Calculated properties

Within GGA-PBEsol, LiLuAg₂P₂ [#164] (in the LiLaAg₂P₂ lattice) (remark: doubtful: the gap is so narrow that the bands may be crossed or inverted) is found to have a calculated direct band gap of 0.086 eV. LaNiAl₃ [#107] was studied in optB88-vdW, where its lowest q = 0 optical phonon frequency ν_opt (minus sign if imaginary) equals 96.27 cm⁻¹. Mg2SSe [R-3m] (+1% biaxial strain in the (0001) plane, other dimensions held) was studied in RS-DDH, where its calculated E_gap equals 3.1 eV. Within HSE, Ba₃PbSbSe₂Br [#71] is found to have a highest Gamma-point phonon wavenumber of the calculated cell of 134.7 cm⁻¹.